Calculated properties

[r2SCAN] hcp Cd, uniaxially strained by -0.8% along [0001]: density of states within about 0.2 eV of the Fermi level = 0.206 states/eV per atom, mean Fermi velocity = 14.91 10⁵ m/s
[PBEsol] VWSi4 (Cmmm): density of states within about 0.2 eV of the Fermi level = 0.323 states/eV per atom, shear modulus (Hill average) = 169.1 GPa, Young's modulus (Hill average) = 399.4 GPa, Drude plasma energy (mean over directions) = 3.772 eV, resistivity times mean free path, ρλ (mean over directions) = 16.91 10⁻¹⁶ Ω m², Poisson's ratio (Hill average) = 0.181
[LDA+SOC] C15 CaPt2 (Fd-3m): density of states within about 0.2 eV of the Fermi level = 0.688 states/eV per atom
[PBEsol] hcp Ca (P63/mmc), started as Cmcm: density of states within about 0.2 eV of the Fermi level = 1.243 states/eV per atom, mean Fermi velocity = 3.286 10⁵ m/s, Drude plasma energy (mean over directions) = 3.179 eV, Drude plasma energy (in the basal plane) = 2.846 eV, Drude plasma energy (along c) = 3.757 eV, resistivity times mean free path, ρλ (mean over directions) = 22.04 10⁻¹⁶ Ω m²
[r2SCAN] Ti2Li (I4/mmm): density of states within about 0.2 eV of the Fermi level = 0.654 states/eV per atom, mean Fermi velocity = 3.280 10⁵ m/s, Drude plasma energy (mean over directions) = 3.433 eV, Drude plasma energy (in the basal plane) = 3.250 eV, Drude plasma energy (along c) = 3.774 eV, resistivity times mean free path, ρλ (mean over directions) = 17.08 10⁻¹⁶ Ω m²
[r²SCAN+SOC] Ti2TaWN2 (P4mm): density of states within about 0.2 eV of the Fermi level = 0.792 states/eV per atom
[r2SCAN] Ta3Ru2W (P4/mmm): density of states within about 0.2 eV of the Fermi level = 0.606 states/eV per atom, shear modulus (Hill average) = 96.69 GPa, Young's modulus (Hill average) = 258.6 GPa, elastic constant C11 = 380.7 GPa, elastic constant C12 = 241.6 GPa, elastic constant C13 = 177.1 GPa
[rVV10] HfZrV2N4 (P4/mmm): density of states within about 0.2 eV of the Fermi level = 0.680 states/eV per atom, spin polarisation near the Fermi level = 40.46 %, largest spin moment on one atom = 1.061 μB
[r2SCAN] D03 Cu3Sn: density of states within about 0.2 eV of the Fermi level = 0.203 states/eV per atom, mean Fermi velocity = 12.91 10⁵ m/s, Drude plasma energy (mean over directions) = 7.869 eV, resistivity times mean free path, ρλ (mean over directions) = 10.10 10⁻¹⁶ Ω m²
[PW91] NiAgCu2 (I4/mmm) (remark: doubtful): density of states within about 0.2 eV of the Fermi level = 0.434 states/eV per atom
[r2SCAN] A15 Zr3Sn (Pm-3n): density of states within about 0.2 eV of the Fermi level = 1.315 states/eV per atom
[r²SCAN+SOC] theta-TaN (P-6m2): density of states within about 0.2 eV of the Fermi level = 0.017 states/eV per atom